ZnTiTa (P4/nmm, No. 129) was studied in MACE-MPA-0 (machine-learned potential), where its lowest optical phonon frequency at Γ (imaginary shown as negative) equals 77.61 1/cm.

PdIn2 (Fm-3m, No. 225) was studied in BEEF-vdW, where its near-Fermi-level density of states (DOS, window half-width ≈ 0.2 eV) equals 0.414 states/eV per atom, its ⟨v_F⟩ equals 10.56 10⁵ m/s, its shear modulus (VRH average) equals 20.46 GPa, its VRH-averaged elastic modulus E equals 55.09 GPa, its elastic stiffness coefficient c11 equals 85.92 GPa and its elastic stiffness coefficient c12 equals 46.68 GPa.

LaAgN (P4/nmm, No. 129) was studied in optPBE-vdW, where its lowest optical phonon frequency at Γ (imaginary shown as negative) equals 72.25 1/cm.

Within r²SCAN, zinc indium selenide (Fd-3m, No. 227) is found to have a crystal density of 5.819 g/cm³, a mean nearest-neighbor separation of 2.570 Å, a lattice constant a of 11.17 Å and a ⟨d_NN⟩ (Zn site, 4-fold coordination) of 2.499 Å. Experimentally, ZnIn2Se4 (I-4) has a density of 5.36 g/cm³ (direct experimental density, not x-ray).

Within HSE, Mg8SeSTe6 (Pm) (-2% uniaxial strain along [010]) (remark: without LO-TO splitting) is found to have a top zone-centre optical mode of 315 1/cm.

VAlO3 (R-3, No. 148) was studied in GGA-PBEsol (remark: without LO-TO splitting), where its top zone-centre optical mode equals 720 1/cm.

Within LDA, RbKAs2F8 (C2, No. 5) (remark: doubtful) is found to have a hole effective mass m_h* harmonically averaged over directions of 7.573 m_e.

GeSi3 (P-4m2) (at 0.5 GPa) was studied in GGA-PBEsol (remark: doubtful: two programs disagree under PBEsol), where its c-axis phonon thermal conductivity κ_ph at T = 300 K equals 65.25 W/m-K. Experiment gives Si0.75Ge0.25 (alloy, amorphous) a thermal conductivity of 0.76 W/(m K) (film, differential 3-omega).

TiAu2Ga (P6_3/mmc, No. 194) was studied in r²SCAN, where its V/N equals 17.4 Å^3/atom.

Within GGA-PBEsol, Y3NiAg2 (P4/mmm, No. 123) is found to have a near-Fermi-level density of states (DOS, window half-width ≈ 0.2 eV) of 0.734 states/eV per atom, a shear modulus (VRH average) of 30.66 GPa, a VRH-averaged elastic modulus E of 81.62 GPa, an elastic stiffness coefficient c11 of 118.4 GPa, an elastic stiffness coefficient c12 of 58.25 GPa and an elastic stiffness coefficient c13 of 63.79 GPa.

Within HSE06+BSE, ordered Mg0.5Zn0.5O (P-3m1, No. 164) is found to have a refractive index n at 589 nm with electron-hole interaction of 1.956.

MnPtBr6 (R-3, No. 148) was studied in PBEsol+DMFT (remark: not the ground state), where its largest persistent d-electron local moment in the paramagnet equals 4.806 μ_B and its highest instantaneous on-site magnetic moment of the d electrons equals 4.827 μ_B.

zinc blende Si0.5Ge0.5 (F-43m, No. 216) (strained +1.5% in shear between [001] and [110]) was studied in SevenNet-l3i5 (machine-learned potential), where its strain-induced change in total energy equals 0.698 meV per atom and its shear stress equals 0.681 GPa.

zircon-type hafnium silicate (+1.5% (001) biaxial strain) was studied in HSE06+BSE, where its binding energy of the lowest zero-momentum exciton equals 1.069 eV, its spectral position of the lowest-energy bright exciton equals 6.319 eV and its refractive index n at 589 nm with electron-hole interaction equals 2.018.

Within G0W0+BSE, CaN2Cl2 (C2/m, No. 12) (+0.8% (001) biaxial strain) is found to have a spectral position of the lowest-energy bright exciton of 7.978 eV and a refractive index n at 589 nm with electron-hole interaction of 1.548.

Mn2ZnGaGe2 (Cmcm, No. 63) was studied in r²SCAN, where its magnetic moment equals 0.81 μB/atom.